Simulation summary

SiH3F adspecies on the Si termination of TaSi2(10-12); detailed balance with unit sticking on r2SCAN+rVV10//rev-vdW-DF2 (remark: the same calculation in rev-vdW-DF2 missed its lab check on binding energies; some starts fell apart, so it may be short-lived); desorption rate constant at 200 °C, log10(k/s⁻¹) 5.4; desorption rate constant at 300 °C, log10(k/s⁻¹) 7.3; desorption rate constant at 400 °C, log10(k/s⁻¹) 8.7
quartz-type GeO2, S replacing O (SO); HSE (remark: this charge state isn't settled); shortest S–O bond length, q = +4 1.66 angstrom; S dopant offset from the lattice site at q = +4 2.18 angstrom; shortest S–Ge bond length, q = +1 2.27 angstrom; S dopant offset from the lattice site at q = +1 0.63 angstrom; shortest S–Ge bond length, q = 0 2.15 angstrom; S dopant offset from the lattice site at q = 0 0.58 angstrom
PtAl2 (space group Fm-3m), C at a vacancy trap on the Pt sublattice, carbon with 8 Al in its first coordination shell; r²SCAN (remark: not checked against measurements; a lower, broken-up form of the interstitial isn't counted); binding energy of interstitial carbon to the vacancy excluding ZPE (positive for attraction) 2.74 eV; E_b of interstitial C to the vacancy (with ZPE, E_b > 0 for attraction) 2.81 eV
F + Tc system (two neutral atoms in free space), zero of energy at infinitely separated atoms, lowest electronic state obtained; scalar-relativistic LDA (remark: not checked against measurements); interaction potential at an internuclear distance of 0.2 Å 7351.9 eV; interaction potential at an internuclear distance of 0.25 Å 4578.7 eV; interaction potential at an internuclear distance of 0.3 Å 2979.1 eV; interaction potential at an internuclear distance of 0.35 Å 2023.9 eV; interaction potential at an internuclear distance of 0.4 Å 1431.0 eV; interaction potential at an internuclear distance of 0.45 Å 1043.7 eV
O-vacancy center near the dielectric/semiconductor interface of HfO2/SiO2/s-Si0.5Ge0.5(001) (strained to Si), 0.1 Å into the amorphous SiO2 from interface 1, the upper (001) face of Si0.5Ge0.5 against SiO2, at a site bonded to 2 Si; HSE (remark: one site in one model; one charge is only metastable; not converged with the cell's size; this method missed its lab check; includes rebonding); mass-weighted displacement ΔQ between charge states 0 and -2 13.5 amu^½ Å
C in place of one Si atom 5.1 Å below the Si-terminated C49-TiSi2(021) surface, axes a < c < b; rev-vdW-DF2 (remark: this method missed its lab check on pure metals; the real surface would probably be partly covered by its own adatoms); substitution energy of C for Si (C referenced to gas-phase CH4 minus 2 H2, Si to solid Si) 4.04 eV
bare Si(100), with buckled dimers (p(2×2)), one impact of a neutral 50 eV Ar atom, incident along the normal, aimed at a point 0.1 Å from the middle of the widest gap between the top atoms, on a line that passes 2.00 Å from Si 1.4 Å below the top and 0.10 Å from Si 2.7 Å below the top, slab at 0 K, at the moment of the greatest force on the projectile; r2SCAN molecular dynamics (remark: the slab is thin for this impact; one trajectory, not a mean); projectile depth below the topmost host atom (negative if above) 1.55 angstrom
reaction Si2H6* + F* → SiH3SiH2* + HF* on Mo(110) precovered with 7.1 F per nm², lateral cell area: 1.12 nm²; harmonic transition-state theory on rev-vdW-DF2 (remark: this method missed its lab check on clean surfaces' barriers; the layer rearranges into a higher form than its reference, and a lower one may exist; an adsorbate has partly split; an adsorbed state may be short-lived; it may split as it lands); log10 of the forward rate constant in s⁻¹ at 200 °C, per site at unit coverages -2.8; log10 of the forward rate constant in s⁻¹ at 300 °C, per site at unit coverages 0.1; log10 of the forward rate constant in s⁻¹ at 400 °C, per site at unit coverages 2.2
amorphous oxide of Ga and Zn in the atomic ratio 1:2, O atom (bonded to 2 Ga and 1 Zn; 2.70 Å from the defect) at interstitial H (charge +1; as a hydroxyl; nearest metals Ga at 2.4 Å, Zn at 2.5 Å, Zn at 2.5 Å, Zn at 2.6 Å and Zn at 2.8 Å); LAK on r2SCAN geometries (remark: such values missed their lab check; a learned potential made the glass; includes a lasting rearrangement of the glass); ¹⁷O QCC (C_Q) 3.91 MHz
an O vacancy near the interface of HfO2 on Si(001), 0.3 Å into the amorphous HfO2 from interface 1, the upper (001) face of Si against HfO2, at a site bonded to 1 Hf + 2 Si; HISS (remark: one site in one model; shallow levels aren't counted; the defect moves or rebonds away from this site; a nearby site is lower); equilibrium charge state for any Fermi level position in the Si gap 0.00 e
Rh(EtCp)(chd) adsorbed on Rh(111), chd: 1,3-cyclohexadiene; detailed balance with unit sticking on r2SCAN+rVV10//rev-vdW-DF2 (remark: the same calculation in rev-vdW-DF2 missed its lab check on binding energies; the slab's lower magnetic state isn't used); desorption rate constant at 200 °C, log10(k/s⁻¹) -2.6; desorption rate constant at 300 °C, log10(k/s⁻¹) 0.9; desorption rate constant at 400 °C, log10(k/s⁻¹) 3.3
unsupported (110) nanosheet comprising 6 cationic layers of t-ZrO2 (P42/nmc), symmetry-constrained bare 2×1 slab, indexed to a 3.6 × 3.6 × 5.2 Å cell; r2SCAN+rVV10 (remark: this method missed its lab check; keeps its phase only while its symmetry is held); (d_1,2 − d_bulk)/d_bulk for cation planes numbered from the surface (mean over both sides of the slab) -3.1 %; (d_2,3 − d_bulk)/d_bulk for cation planes numbered from the surface (mean over both sides of the slab) 2.2 %; (d_3,4 − d_bulk)/d_bulk for cation planes numbered from the surface (mean over both sides of the slab) -0.1 %
H-substituted In2O3 (Ia-3, 4.17% of the O sublattice, dopant concentration 1.9×10²¹ cm⁻³), periodically doped with neutral impurities, r2SCAN cell parameters from before doping, excluding SOC; HSE06 on r2SCAN geometries (remark: this method missed its lab check); Moss–Burstein shift from rigid-band filling of the pure host to the same electron concentration 1.735 eV; electron optical mass (pristine host, rigid-band model, same carrier concentration) 0.440 m_e; unscreened plasma energy E_p for an equal density of conduction electrons in the frozen band structure of the undoped crystal 2.45 eV
dissociation of adsorbed W(OH)F4 into adsorbed WF4 and OH on the Si-terminated (112) surface of tetragonal WSi2; r2SCAN+rVV10//rev-vdW-DF2 (remark: the same calculation in rev-vdW-DF2 missed its lab check); E_a from the adsorbed reactant 0.29 eV
gaseous SiH(OMe), name: hydrido(methoxo)silicon; CCSD(T)//ωB97X-D3(BJ) (remark: not checked against measurements); vertical ionization energy 9.02 eV; adiabatic ionisation energy 8.47 eV; vertical electron affinity 0.16 eV; electron affinity (adiabatic) 0.36 eV; vertical detachment energy of the anion 0.50 eV
anatase TiO2 (space group I41/amd), Ge replacing Ti (GeTi); r2SCAN with HSE06 band edges + a polaron self-interaction correction (remark: the carriers may be the host's own; a charge may not be stable; the host's gap is unsure; the carriers probably lie mostly on the host's atoms); (2+/1+) double donor level above the valence band 0.50 eV; (2+/1+) double donor level below the conduction band 3.14 eV
zinc blende BP (space group F-43m), Sb replacing P (SbP); r²SCAN; Bader charge of the Sb atom in charge state 0 0.55 e
HCl/MgO(100), clean surface, coverage 0.71 per nm², reacted: split into Cl (on Mg) and H (on O), 1 Cl-H bond opened; RPBE-D3//r2SCAN+rVV10 (remark: not checked against measurements); ΔE_ads, reactive, from the gas phase (exothermic < 0) -1.30 eV
the gas-phase reaction Si(nPr)Cl3 → SiCl3 + nPr; a collision-limit estimate on r2SCAN-D4//PBE0-D3(BJ) (remark: not checked against measurements); log10 of the upper limit to the high-pressure-limit rate constant (s⁻¹) at 200 °C -18.0; log10 of the upper limit to the high-pressure-limit rate constant (s⁻¹) at 300 °C -11.3; log10 of the upper limit to the high-pressure-limit rate constant (s⁻¹) at 400 °C -6.6
SiClBr + F channel of gas-phase SiFClBr dissociation; PBE0-D3(BJ)//ωB97X-D3(BJ) (remark: not checked against measurements); bond cleavage energy at 0 K 4.63 eV
wurtzite Al0.67Sc0.33N alloyed with In at 12.5% of the cation sites, 0 GPa, Al26Sc16In6N48 quasirandom supercell, single configuration; r2SCAN+rVV10; calculated density 3.980 g/cm³; effective polar phonon frequency normal to the c axis 584 cm-1; effective polar optical phonon frequency parallel to the c axis 477 cm-1
non-crystalline Al2O3 with 7.2 surface OH groups per square nanometer, reaction O-[C3H9Si]* + MoO2Cl2 → O-MoO2Cl* + [C3H9Si]Cl at a full inhibitor layer of hexamethyldisilazane (bound by SiMe3(NHSiMe3) + H* → SiC3H9* + SiC3H11N; 2.7 per nm²), less one molecule per cell,, lateral cell area 1.11 nm², under 10 Pa of gas; transition-state theory on HSE06-D3(BJ)//r2SCAN+rVV10 (remark: not checked against measurements; one patch of a glass that a learned potential made; the slab has a lower form; with estimated vibrations); log10 of the rate constant from the adsorbed state in s⁻¹ at 400 °C 1.3
NH2/NH-terminated a-Si3N4 (4.3 NH2 nm⁻², 4.3 NH nm⁻²), surface N atom (bonded to 3 H and Si; donating an H bond to N; 0.9 Å below the adsorbate-free surface's top heavy atom) beside reacted MeSO3H (split into CH3O3S (on Si) and H (on N)), adsorbate coverage of 0.86 per nm²; r2SCAN ΔSCF on r2SCAN+rVV10 geometries (remark: its lab check passed, but had no case like this; one small patch, and a learned potential made the glass; the surface is metastable, as it has a lower form; other products may be lower); binding energy E_b of the nitrogen 1s level with respect to the vacuum level of the surface without adsorbates (calibrated to one measured line) 405.55 eV; ΔE_B(N 1s) relative to the substrate line 4.53 eV; initial-state component of the N 1s binding energy shift with respect to the substrate line 3.34 eV; final-state (screening) contribution to the N 1s binding energy shift from the substrate line 1.19 eV
amorphous In-Zn oxide (In:Zn = 1:3), Zn atom (bonded to 4 O at 1.86 to 2.08 Å), defect-free, quenched sample 4; HSE06 on r2SCAN geometries (remark: such values missed their lab check; a learned potential made the glass); ⁶⁷Zn quadrupolar coupling constant C_Q -29.4 MHz
initial complex of WF6 with Al(C2H5)3 on the gas-phase ligand-exchange pathway to W(C2H5)F5 + Al(C2H5)2F, multiplicity = 1; PW6B95-D3(BJ)//ωB97X-D3(BJ) (remark: not checked against measurements); enthalpy at 298 K with respect to the infinitely separated reactants -23.5 kJ/mol
amorphous In-Ga-Zn oxide (In:Ga:Zn = 2:1:1), O atom (bonded to 2 In, 1 Ga and 1 Zn at 1.93 to 2.24 Å), defect-free, quenched sample 3; LAK on r2SCAN geometries (remark: such values missed their lab check; a learned potential made the glass); ¹⁷O QCC (C_Q) -1.23 MHz
interstitial H near the Si0.75Ge0.25/Si(001) heterointerface, Si0.75Ge0.25 coherent with the Si substrate, 1.3 Å from interface 1 inside Si0.75Ge0.25, charge-dependent bonding: 2 Si at +1, 1 Si at -1; HSE (remark: one site in one model; a metastable level; its depth differs with its charge; this method missed its lab check); thermodynamic charge transition level ε(+1/0) referenced to the Si0.75Ge0.25 valence band maximum 0.69 eV; trap level (+1/0) below E_C of Si0.75Ge0.25 0.22 eV; E_t − E_v (+1/0), Si 0.95 eV; trap depth below the Si conduction band, +1/0 transition 0.17 eV
wurtzite AlN co-doped with Ca (8.33% of cation sites) and Hf (8.33% of cation sites), (0001) layer biaxially strained by +2%, one Al40Ca4Hf4N48 quasirandom cell, no configurational averaging; LDA (remark: the same calculation in r2SCAN+rVV10 missed its lab check); optical dielectric constant normal to the c-axis 4.98; ion-clamped dielectric constant parallel to c 5.25
θ-TaN, r2SCAN lattice parameters and atomic positions; r2SCAN + Boltzmann transport with a constant mean free path (remark: this method missed its lab check; its Fermi surface is small, so slight doping could change this greatly); apparent carrier density 1/(e·abs(⟨R_H⟩)) at 295 K 0.0505 ×10²² cm⁻³; 295 K Hall mobility per nm of MFP 5.15 cm² V⁻¹ s⁻¹
gas-phase reaction CH3NC(CH3)NCO → CH3NCCH2 + NHCO; r2SCAN-D4//PBE0-D3(BJ) (remark: not checked against measurements); Δ_rH(298 K) 121.4 kJ/mol
gaseous SiMe(NEt2), name: (diethylamido)(methyl)silicon; ωB97M-V//ωB97X-D3(BJ) (remark: not checked against measurements); vertical ionization energy 7.90 eV; adiabatic ionisation energy 7.43 eV
non-crystalline InGaZnO4 carrying 6.9 OH per nm² of surface, In atom (bonded to 3 C, and to O of the surface) of intact adsorbed InEt3, adsorbate coverage of 0.86 per nm²; r2SCAN ΔSCF on r2SCAN+rVV10 geometries (remark: not checked against measurements; one small patch, and a learned potential made the glass; the surface is metastable, as it has a lower form); core-level In 3d5/2 binding-energy shift (relative to In bonded to 3 C in gaseous InEt3) -1.77 eV; initial-state part of the In 3d5/2 shift (relative to In bonded to 3 C in gaseous InEt3) -0.85 eV; final-state (screening) part of the In 3d5/2 shift (relative to In bonded to 3 C in gaseous InEt3) -0.92 eV